DFT results

1. LaYAl₂O₆ [R32, rhombohedral], neutral missing Al atom (v_Al), calculated in a cell of 40 atoms: GGA-PBEsol total magnetization of the cell 3 μ_B, largest atomic spin magnetic moment 0.328 μ_B